First-principles data

According to r2SCAN meta-GGA, Hf2AuAl3 (R-3m) has a log moment slope with log volume of 0.99 and a hydrostatic bulk modulus of 141 GPa.
According to r2SCAN meta-GGA, Ga₂Mn₄CN (P3̄m1) has a log moment slope with log volume of 0.98 and a hydrostatic bulk modulus of 123 GPa.